Simulation summary

Compound & Case & Method & Minimum P–Al interatomic distance in charge state -1 [Å] & P off-site displacement, q = -1 [Å] \\
\hline
Y$_3$Al$_5$O$_{12}$ garnet & P$_\text{O}$ center & DD-RSH-CAM & 2.12 & 0.34 \\